Calculated properties

With GGA-PBEsol, we obtain for CoMgCr4O8 [F-43m] (remark: not the ground state) an E_f of -1.94 eV atom⁻¹.
With GGA-PBE, we obtain for a 2D sheet of lead selenide (PbSe) (remark: without LO-TO splitting) a highest phonon wavenumber at q = 0 (without LO–TO splitting) of 187 cm-1.
Calculations on SrAl2HfO6 [P4/mmm] (at the lattice parameters of BaAl2HfO6) with r2SCAN meta-GGA yield an avg. NN distance r_NN of 1.996 angstrom and a mean distance between the strontium site and the 12 closest atoms of 2.764 angstrom.
With HSE06 hybrid DFT, we obtain for ordered Zr0.25Ti0.75O2 [P2/m] (ε_biax = -3% in the (010) plane) a calculated band gap E_g of 3.64 eV.
Experimentally, GaP (F-43m) has a bulk modulus of 89.8 GPa (adiabatic, ultrasonic). With DFT-LDA, we obtain for zinc-blende GaP [F-43m] a bulk modulus of 90 GPa.
With rigid-ion Morse (force field), we obtain for ZrSi2O6 [C222] (-2% uniaxial strain along [010]) an atomic volume of 17.7 A^3/atom.
Calculations on a sheet of GeSb2S4 with PBE+SOC (remark: doubtful) yield a vacuum work function of 5.88 eV.
Calculations on YPt2InSb [P4/nmm] with PET-MAD-S 1.6 (machine-learned potential) (remark: without LO-TO splitting) yield a highest phonon wavenumber at q = 0 (without LO–TO splitting) of 201 cm-1.
With GGA-PBE, we obtain for Sc2MnS4Cl2 [I4/mmm] a D_calc of 2.217 g/cm3, an avg. NN distance r_NN of 2.393 angstrom, an a-axis length of 7.140 angstrom, a unit cell dimension c of 10.11 angstrom and a mean distance between the manganese site and the 4 closest atoms of 2.287 angstrom.
With GGA-PBEsol, we obtain for HfCrN2 [P-6m2] a D_calc of 10.75 g/cm3, an avg. NN distance r_NN of 2.129 angstrom, an a-axis length of 2.994 angstrom, a unit cell dimension c of 5.143 angstrom and a mean distance between the chromium site and the 6 closest atoms of 2.103 angstrom.
Calculations on Y2LuScO6 [P3m1] (20% unlike-species pairs, P3m1 ordering) with SevenNet-l3i5 (machine-learned potential) yield an atomic volume of 13.0 A^3/atom.
Calculations on InPbSi [P63/mmc] (at a pressure of 0.5 GPa) with r2SCAN meta-GGA yield an atomic volume of 24.4 A^3/atom.
Calculations on cubic calcium zirconate (at a pressure of 3 GPa) with GW (G0W0@PBE) yield a calculated band gap E_g of 5.16 eV.
With HSE06 hybrid DFT, we obtain for Sn3S2Se4 [P-3m1] a calculated direct band gap of 1.580 eV.
Calculations on titanium aluminide (TiAl) [P-6m2] with GGA-PBE (remark: without LO-TO splitting) yield a highest phonon wavenumber at q = 0 (without LO–TO splitting) of 336 cm-1.
Calculations on Co3NiSi4 [P21] (ε_biax = +4.5% in the (100) plane) with r2SCAN meta-GGA (remark: doubtful: the average over energy may be far from the value at the Fermi level itself, and can even change the other way) yield a DOS within ~0.4 eV of E_F of 0.386 states/eV per atom.
With GGA-PBE, we obtain for TlAg3Se2 [C2/m] (ε_biax = -0.8% in the (001) plane) a calculated band gap E_g of 0.31 eV.
Calculations on CoZnOSe [P3m1] with CHGNet 0.3.0 (machine-learned potential) (remark: without LO-TO splitting) yield a highest phonon wavenumber at q = 0 (without LO–TO splitting) of 342 cm-1.
Calculations on Sr2RuMnO6 [I4/m] with PBE+U yield a largest on-site spin moment of 3.850 μB.
With GGA-PBEsol, we obtain for SnPb3 [Fm-3m] an atomic volume of 29.3 A^3/atom.
Calculations on CaZrSb2 [R-3m] (at the lattice parameters of CaZrBi2) with GGA-PBE yield an avg. NN distance r_NN of 3.063 angstrom and a mean distance between the antimony site and the 6 closest atoms of 3.124 angstrom.
Calculations on TiSnTe4 [P3m1] with GGA-PBE yield a DOS within ~0.2 eV of E_F of 0.574 states/eV per atom.
With rSCAN, we obtain for MgZrSb2 [R-3m] a DOS within ~0.2 eV of E_F of 0.291 states/eV per atom and a ⟨v_F⟩ of 5.947 10⁵ m/s.
With r2SCAN meta-GGA, we obtain for stannite copper cadmium tin selenide (uniaxial strain ε = +3% along [110]) a strain energy per atom of 4.189 meV/atom and a uniaxial stress (tension positive) of 1.858 GPa.
With DFT-LDA, we obtain for Au2AlSn [P-6m2] an E_f of -0.28 eV atom⁻¹.
With PBEsol+U, we obtain for zirconium silicate (ZrSiO4) [P21/c] a calculated direct band gap of 2.715 eV.
Calculations on ordered Ge0.25Si0.75O2 [C2] with SevenNet-0+D3(BJ) (machine-learned potential) yield an atomic volume of 14.0 A^3/atom.
With DFT-LDA, we obtain for mercury(I) oxide (Hg2O) [Pn-3m] (at a pressure of 2 GPa) (remark: doubtful) a DOS within ~0.2 eV of E_F of 0.246 states/eV per atom.
With r2SCAN+rVV10, we obtain for a sheet of In5GaS6 (on the lattice of In5GaSe6) (remark: doubtful) an ionization potential (IP) of 6.32 eV.
In experiments on Mg2Sn (Fm-3m), the formation enthalpy is -76.57 kJ/mol (antifluorite, 300 K). With PBE+D3(BJ), we obtain for antifluorite magnesium stannide an E_f of -0.19 eV atom⁻¹.
Calculations on RePtSb [F-43m] with DFT-LDA (remark: doubtful) yield an E_f of 0.92 eV atom⁻¹.
With r2SCAN meta-GGA, we obtain for GeSO3 [P21/m] an atomic volume of 15.9 A^3/atom.